First-principles data

- CaPt₂Al₂(103) (I4/mmm): r2SCAN WF 3.90 eV
- ThV₂₆(310) (Im3̄m): r2SCAN WF 3.65 eV